When Ca2 In1 Ru1 (space group Fm3̄m, #225) is calculated with r²SCAN, the energy of formation is 0.03 eV per atom. We ran r2SCAN+rVV10 on Ga1 Nb1 O5 Sb1 (space group C2, #5) and found that its density is 6.13 g/cm³, its energy above competing phases is 49 meV/atom, its cohesive energy is 5.59 eV/atom and its states at Fermi level is 0.02 per eV per atom.